Calculated properties

We ran r²SCAN+rVV10 on a surface Si atom (bonded to 4 Ni and Si, and to N of the adsorbate; 0.1 Å above the adsorbate-free surface's top heavy atom; one of 2 alike) beside intact adsorbed ZrCp(NMe2)3 on bare NiSi(010), in the setting Pnma, whose b is the shortest axis (coverage 0.44 per nm²) (remark: the thin slab distorts; the surface is metastable, as it has a lower form; partly dissociated, with a bond stretched by over 18%) and found that its smallest bonded Si–Ni distance is 2.30 Å, its largest bonded Si–Ni distance is 2.41 Å, its Si-Si bond distance is 2.49 Å and its bond length between surface Si and adsorbate N is 1.88 Å.